At the HSE level, V_C near the interface in SiO2/4H-SiC model 3, with SiO2 on both polar faces (1.2 Å deep in 4H-SiC from interface 1, SiO2 on the (0001) Si face, 4-fold Si-coordinated site) (remark: one site in one model; this method missed its lab check) shows a trap energy E_T − E_V for the 0/-1 transition, with E_V of 4H-SiC of 2.79 eV, an E_CBM − ε(0/-1) in 4H-SiC of 0.35 eV, a 0/-1 CTL referenced to the VBM of amorphous SiO2 of 5.29 eV and a trap level (0/-1) below E_C of a-SiO2 of 2.18 eV.